First-principles data

With DFT-r2SCAN, we obtain for ordered Fr₂Sb₀.₅As₂.₅ in Cm an enthalpy of formation of -0.5 eV/atom. Calculations on the (11-20) surface of Po in R-3m (11.9 Å film) with DFT-r2SCAN (remark: doubtful) yield a specific surface energy of 0.3 J/m2.